Simulation summary

When a Ni_{C} center in diamond (C) (charge +1, spin 1/2, about C2v symmetry, nucleus: C with 3 C at 1.47 to 1.52 Å and 1 Ni at 1.75 Å, 1.75 Å from the atom with the most spin, mean of 2 alike) is calculated with HSE, the ¹³C isotropic hyperfine parameter a_iso is 42.8 MHz, the axial component b of the carbon-13 hyperfine tensor (A∥ = a + 2b) is 30.3 MHz, the spin-up minus spin-down electron count in the atom's Voronoi cell is 0.238 electrons, the s-orbital spin population in the atom's PAW sphere is 0.011 electrons and the p-orbital spin population in the atom's PAW sphere is 0.158 electrons.
When the aqueous cleavage of the Si-Ge bond of Si(GeH3)(OH)2-GeH3 (a cluster model of SiGe) by HF (no further explicit waters, etchant at 1 mol/L, direct path with no adduct) is calculated with ωB97M-V/SMD//B3LYP-D4 (remark: this method missed its lab check; the change with temperature is unreliable; ωB97M-V's barriers for Ge and SiGe are far above those from measured etch rates), the largest free energy barrier at 80 °C measured from the reactants or any preceding minimum is 162.8 kJ/mol and the log10 of the reaction rate per bond in 1/s from the Eyring equation at 80 °C with 1 M etchant is -11.2.
We ran r²SCAN+rVV10 on r²SCAN geometries on the recoil ejection of HfCl from the surface of monoclinic HfO2(-111), initially bare, with O replaced by 2 Cl at 1.5 per nm² (kick along the outward normal to the group HfCl as a whole with ligands that it shared with its neighbours, which has 6 Hf-O, 1 Hf-Cl and 1 Cl-Hf bonds to the surface and whose Hf lies 2.49 Å below the highest atom, 1.31 nm² cell at 0 K) (remark: not checked against measurements) and found that its E_removal (neutral HfCl to infinite separation, unrelaxed) is 22.11 eV.
When a Ga_{Zr} center in monoclinic ZrO2 (net spin 1 μB at charge 0 and 0 μB at charge -1) is calculated with HSE (remark: the same atoms are lower as another defect; such values missed their lab check), the effective vibrational energy ħΩ of the charge 0 state along the 0/-1 configuration coordinate is 30 meV, the relaxation energy in charge state -1, from the equilibrium geometry of charge state 0 is 1.41 eV, the Huang–Rhys factor S for relaxation in charge state -1 from the geometry of charge state 0 is 38, the effective vibrational energy ħΩ of the charge -1 state along the 0/-1 configuration coordinate is 33 meV and the 0 K emission peak width (FWHM) for capture of a CBM electron by the 0 charge state is 0.56 eV.
We ran r²SCAN+rVV10 on a free-standing (100) film of 6 cation layers cut from β (C2/m) Ga2O3 (indexed on a 12.2 × 3.0 × 5.8 Å cell, 2×1 cell, bare, doped with 1 Mg for Ga and 1 interstitial H per 35 Å² cell, dopants in the outermost cation layer) (remark: not checked against measurements; the k-mesh can miss a band edge) and found that its dopant-side surface ionization potential is 6.16 eV, its E_vac − E_VBM at the far surface is 7.26 eV, its E_vac − E_CBM at the surface near the dopants is 3.29 eV, its electron affinity χ on the far side of the film is 4.38 eV and its theoretical energy gap (counting any surface states) is 2.87 eV.
When Co [Fm-3m] (in shear on (111) along [-1-12], other stresses relaxed) is calculated with GGA-PBEsol, the shear-induced dilatation at 1.4% shear strain is 0.0 %, the shear-induced dilatation at 3.5% shear strain is 0.0 %, the shear-induced dilatation at 7% shear strain is 0.2 %, the shear-induced dilatation at 10.5% shear strain is 0.5 % and the shear-induced dilatation at 14% shear strain is 0.8 %.
We ran HSE06-D3(BJ)//r²SCAN+rVV10 on the reaction O-GaEt2* + O3 → O-GaEt(OOOEt)* (oxidant's insertion; following O-H* + GaEt3 → O-GaEt2* + C2H6; the grafted Ga is bonded to one O and one OH of the surface) on hydroxylated (101) surface of α-cristobalite SiO2, 4.9 OH nm⁻², all single silanols (1.63 nm² cell) (remark: not checked against measurements; a barrierless path may exist; a higher saddle may lie on the way; one determinant describes ozone poorly; the saddle covers only a later part of the step; the saddle covers only part of the step) and found that its reverse reaction barrier is 2.42 eV.
When a vacant arsenic site near the boundary between the HfO2 overlayer and indium-terminated InAs(001) (5.0 Å into the InAs from interface 1, the upper cation-terminated (001) face of InAs against HfO2, at a site bonded to 4 In) is calculated with r²SCAN (remark: one site in one model; the same calculation in HSE06 missed its lab check), the spacing of the (q/q−1) and (q+1/q) charge transition levels, U_eff = ε(q/q−1) − ε(q+1/q), at q = +2 is -0.56 eV, the spacing of the (q/q−1) and (q+1/q) charge transition levels, U_eff = ε(q/q−1) − ε(q+1/q), at q = +1 is 0.97 eV, the spacing of the (q/q−1) and (q+1/q) charge transition levels, U_eff = ε(q/q−1) − ε(q+1/q), at q = 0 is -0.26 eV and the spacing of the (q/q−1) and (q+1/q) charge transition levels, U_eff = ε(q/q−1) − ε(q+1/q), at q = -1 is 0.57 eV.